Computed values

Q: What does r2SCAN+SOC give for the (11-20) surface plane of La2RuSi in R3m (10.4 Å film)?
A: The theoretical VBM–CBM gap is 0.0 eV.

Q: What does GW (G₀W₀@r2SCAN) give for Mg2Al3GaO8 in R-3m?
A: The theoretical VBM–CBM gap is 7.4 eV.

Q: What does SCAN+rVV10 give for Hf4AlGaS in P-1?
A: The theoretical VBM–CBM gap is 0.0 eV.

Task: estimate the HSE06 result for the (010) surface plane of ErSeO3Cl in Pnma (10.4 Å film) (remark: doubtful).
Answer: theoretical VBM–CBM gap 5.3 eV